{"formula": "Mg3Sr2", "sg": "Cmce", "xc": "r2SCAN meta-GGA", "imaginary dielectric function ε_2 (interband only) at 3 eV": 3.8, "imaginary dielectric function ε_2 (interband only) at 5 eV": 1.9}
{"formula": "IrRuY4", "sg": "C2/c", "xc": "r2SCAN meta-GGA", "imaginary dielectric function ε_2 (interband only) at 0.5 eV": 73, "imaginary dielectric function ε_2 (interband only) at 0.75 eV": 39, "imaginary dielectric function ε_2 (interband only) at 1 eV": 28, "imaginary dielectric function ε_2 (interband only) at 1.25 eV": 27, "imaginary dielectric function ε_2 (interband only) at 1.5 eV": 22, "imaginary dielectric function ε_2 (interband only) at 2 eV": 17}
{"formula": "Mg8Pt4B", "sg": "Fd-3m", "xc": "r2SCAN meta-GGA", "imaginary dielectric function ε_2 (interband only) at 0.5 eV": 94, "imaginary dielectric function ε_2 (interband only) at 0.75 eV": 94, "imaginary dielectric function ε_2 (interband only) at 1 eV": 61, "imaginary dielectric function ε_2 (interband only) at 1.25 eV": 32, "imaginary dielectric function ε_2 (interband only) at 1.5 eV": 28, "imaginary dielectric function ε_2 (interband only) at 2 eV": 20}
{"formula": "Al4CuPdY2", "sg": "Amm2", "xc": "r2SCAN meta-GGA", "imaginary dielectric function ε_2 (interband only) at 0.5 eV": 22, "imaginary dielectric function ε_2 (interband only) at 0.75 eV": 24, "imaginary dielectric function ε_2 (interband only) at 1 eV": 28, "imaginary dielectric function ε_2 (interband only) at 1.25 eV": 37, "imaginary dielectric function ε_2 (interband only) at 1.5 eV": 33, "imaginary dielectric function ε_2 (interband only) at 2 eV": 22}
{"formula": "ZnIrLaGe2", "sg": "I-4m2", "xc": "r2SCAN meta-GGA", "imaginary dielectric function ε_2 (interband only) at 0.5 eV": 50, "imaginary dielectric function ε_2 (interband only) at 0.75 eV": 38, "imaginary dielectric function ε_2 (interband only) at 1 eV": 34, "imaginary dielectric function ε_2 (interband only) at 1.25 eV": 23, "imaginary dielectric function ε_2 (interband only) at 1.5 eV": 23, "imaginary dielectric function ε_2 (interband only) at 2 eV": 19}
{"formula": "In2Mg2La2Ba", "sg": "R-3m", "xc": "r2SCAN meta-GGA", "imaginary dielectric function ε_2 (interband only) at 0.5 eV": 28, "imaginary dielectric function ε_2 (interband only) at 0.75 eV": 32, "imaginary dielectric function ε_2 (interband only) at 1 eV": 32, "imaginary dielectric function ε_2 (interband only) at 1.25 eV": 29, "imaginary dielectric function ε_2 (interband only) at 1.5 eV": 31, "imaginary dielectric function ε_2 (interband only) at 2 eV": 23}
{"formula": "LaIrPF", "sg": "P4/nmm", "xc": "r2SCAN meta-GGA", "imaginary dielectric function ε_2 (interband only) at 3 eV": 17, "imaginary dielectric function ε_2 (interband only) at 5 eV": 7.0}
{"formula": "GaAg2LaGe", "sg": "P4/nmm", "xc": "r2SCAN meta-GGA", "imaginary dielectric function ε_2 (interband only) at 3 eV": 11, "imaginary dielectric function ε_2 (interband only) at 5 eV": 6.6}
{"formula": "AlZn5Au4", "sg": "C2/m", "xc": "r2SCAN meta-GGA", "imaginary dielectric function ε_2 (interband only) at 0.5 eV": 104, "imaginary dielectric function ε_2 (interband only) at 0.75 eV": 69, "imaginary dielectric function ε_2 (interband only) at 1 eV": 44, "imaginary dielectric function ε_2 (interband only) at 1.25 eV": 33, "imaginary dielectric function ε_2 (interband only) at 1.5 eV": 25, "imaginary dielectric function ε_2 (interband only) at 2 eV": 17}
{"formula": "Ni2ZnSe3", "sg": "P-3m1", "xc": "r2SCAN meta-GGA", "imaginary dielectric function ε_2 (interband only) at 3 eV": 9.4, "imaginary dielectric function ε_2 (interband only) at 5 eV": 7.5}
{"formula": "Mg3Pd2Ga4", "sg": "C2/m", "xc": "r2SCAN meta-GGA", "imaginary dielectric function ε_2 (interband only) at 0.5 eV": 62, "imaginary dielectric function ε_2 (interband only) at 0.75 eV": 39, "imaginary dielectric function ε_2 (interband only) at 1 eV": 31, "imaginary dielectric function ε_2 (interband only) at 1.25 eV": 30, "imaginary dielectric function ε_2 (interband only) at 1.5 eV": 26, "imaginary dielectric function ε_2 (interband only) at 2 eV": 23}
{"formula": "Ti3HfC2Sb2", "sg": "P3m1", "xc": "r2SCAN meta-GGA", "imaginary dielectric function ε_2 (interband only) at 3 eV": 12, "imaginary dielectric function ε_2 (interband only) at 5 eV": 12}
{"formula": "Ti4InGe7", "sg": "I-4m2", "xc": "r2SCAN meta-GGA", "imaginary dielectric function ε_2 (interband only) at 0.5 eV": 40, "imaginary dielectric function ε_2 (interband only) at 0.75 eV": 47, "imaginary dielectric function ε_2 (interband only) at 1 eV": 38, "imaginary dielectric function ε_2 (interband only) at 1.25 eV": 36, "imaginary dielectric function ε_2 (interband only) at 1.5 eV": 29, "imaginary dielectric function ε_2 (interband only) at 2 eV": 30}
{"formula": "Ir2V3Ta3", "sg": "Pmm2", "xc": "r2SCAN meta-GGA", "imaginary dielectric function ε_2 (interband only) at 3 eV": 17, "imaginary dielectric function ε_2 (interband only) at 5 eV": 12}
{"formula": "Al2InY", "sg": "P4/mmm", "xc": "r2SCAN meta-GGA", "imaginary dielectric function ε_2 (interband only) at 0.5 eV": 10, "imaginary dielectric function ε_2 (interband only) at 0.75 eV": 7.7, "imaginary dielectric function ε_2 (interband only) at 1 eV": 13, "imaginary dielectric function ε_2 (interband only) at 1.25 eV": 17, "imaginary dielectric function ε_2 (interband only) at 1.5 eV": 29, "imaginary dielectric function ε_2 (interband only) at 2 eV": 42}
{"formula": "Au2LaSi2", "sg": "I4/mmm", "xc": "r2SCAN meta-GGA", "imaginary dielectric function ε_2 (interband only) at 0.5 eV": 13, "imaginary dielectric function ε_2 (interband only) at 0.75 eV": 23, "imaginary dielectric function ε_2 (interband only) at 1 eV": 27, "imaginary dielectric function ε_2 (interband only) at 1.25 eV": 22, "imaginary dielectric function ε_2 (interband only) at 1.5 eV": 17, "imaginary dielectric function ε_2 (interband only) at 2 eV": 19}